Within transition-state theory on CCSD(T)//PBE0-D3(BJ), the gas-phase reaction ZnHEt → ZnH2 + C2H4 (remark: not checked against measurements) is found to have a decadic logarithm of k∞ in s⁻¹ at a temperature of 200 °C of -7.7, a decadic logarithm of k∞ in s⁻¹ at a temperature of 300 °C of -4.1 and a decadic logarithm of k∞ in s⁻¹ at a temperature of 400 °C of -1.6.
Within DD-RSH-CAM, B on Hf's site in HfSiO4 (space group I41/amd) (remark: this method missed its lab check on levels) is found to have a PL FWHM (300 K, electron capture, initial charge 0) of 0.91 eV.